DFT-r2SCAN predicts that an O atom (bonded to 2 Ga and 1 Zn; 3.47 Å from the defect) at an O vacancy (charge 0; the missing O was bonded to 2 In, 1 Ga and 1 Zn; nearest metals Ga at 1.6 Å, In at 1.9 Å, Zn at 2.0 Å, In at 2.3 Å and In at 3.6 Å) in a-InGaZnO4 cooled at a rate of 270 × 10¹² K/s (remark: such values missed their lab check; a learned potential made the glass) has an electric quadrupole coupling constant C_Q of the O-17 nucleus of 5.29 MHz and an EFG asymmetry parameter η of 0.17.